First-principles data

We ran PBEsol on ordered W0.5Mo0.5O3 in P21, No. 4 (+2% strain applied along the [100] axis) and found that its strain-induced change in total energy is 1.659 meV/atom and its longitudinal stress in uniaxial tension (+) or compression (−) is 2.072 GPa.
We ran Stillinger-Weber (force field) on Hg4S3Te in I-42m (+1.2% biaxial strain in the (001) plane) and found that its strain-induced change in total energy is 1.642 meV/atom and its mean in-plane stress (negative in compression) is 0.803 GPa.
When ordered HfSiSe0.5S0.5 in P4mm, No. 99 (+1% strain applied along the [001] axis) is calculated with MACE-MPA-0 (machine-learned potential), the strain-induced change in total energy is 0.690 meV/atom and the longitudinal stress in uniaxial tension (+) or compression (−) is 1.201 GPa.
When SiO2 in C2221, No. 20 (-1% isotropic strain within the (001) plane) is calculated with PBE, the strain-induced change in total energy is 0.633 meV/atom and the mean in-plane stress (negative in compression) is -0.681 GPa.
We ran PET-OMat-S (machine-learned potential) on ThPt2Ge2 in P4/nmm (+2% biaxial strain in the (001) plane, other dimensions held) and found that its strain-induced change in total energy is 13.41 meV/atom and its mean in-plane stress (negative in compression) is 5.244 GPa.
When Ca2SnO4 in Pbam, No. 55 (under +3.6% shear between [100] and [010]) is calculated with CHGNet 0.3.0+D3(BJ) (machine-learned potential), the strain-induced change in total energy is 3.151 meV/atom and the shear component of the stress tensor is 2.136 GPa.
We ran r2SCAN on ScAl2N3 in P63mc, No. 186 (under +3.38% shear between [1-100] and [11-20]) and found that its strain-induced change in total energy is 4.081 meV/atom and its shear component of the stress tensor is 3.309 GPa.
We ran rev-vdW-DF2 on ordered MoSe0.5Te1.5 in P-6m2, No. 187 (+0.5% isotropic strain within the (0001) plane) and found that its strain-induced change in total energy is 0.503 meV/atom and its mean in-plane stress (negative in compression) is 0.785 GPa.
We ran r2SCAN on Ca5Ga2As6 in Pbam (+2.4% biaxial strain in the (100) plane) and found that its strain-induced change in total energy is 10.48 meV/atom and its mean in-plane stress (negative in compression) is 2.883 GPa.
We ran PBEsol on NaSbO2 in P4mm, No. 99 (-2% isotropic strain within the (110) plane) and found that its strain-induced change in total energy is 5.425 meV/atom.
When ordered W0.5Mo0.5SSe in P-6m2, No. 187 (+1.5% isotropic strain within the (0001) plane) is calculated with PBE+D3(BJ), the strain-induced change in total energy is 6.174 meV/atom and the mean in-plane stress (negative in compression) is 3.679 GPa.
When Ca3Ga2O5Cl2 in I4/mmm, No. 139 (+2% uniaxial deformation along [110], cell otherwise fixed) is calculated with PBE+D3(BJ), the strain-induced change in total energy is 3.636 meV/atom and the longitudinal stress in uniaxial tension (+) or compression (−) is 4.332 GPa.
When Ge8SiC in Imm2 (+3.38% shear strain between [100] and [010]) is calculated with r2SCAN+rVV10, the strain-induced change in total energy is 3.287 meV/atom and the shear component of the stress tensor is 1.553 GPa.
We ran SevenNet-0 (machine-learned potential) on Ba2ZrRuO6 in Fm-3m, No. 225 ((001)-plane biaxial strain: -3%, cell clamped out of plane) and found that its strain-induced change in total energy is 32.60 meV/atom and its mean in-plane stress (negative in compression) is -13.26 GPa.
We ran rigid-ion Morse (force field) on ordered Mg0.5Zn0.5O in P4/mmm, No. 123 (-3% isotropic strain within the (001) plane) and found that its strain-induced change in total energy is 20.32 meV/atom and its mean in-plane stress (negative in compression) is -12.65 GPa.
We ran PET-OMat-S (machine-learned potential) on Au3Cu5Sn8 in Pm, No. 6 (+3% uniaxial deformation along [001], cell otherwise fixed) and found that its strain-induced change in total energy is 6.536 meV/atom and its longitudinal stress in uniaxial tension (+) or compression (−) is 3.153 GPa.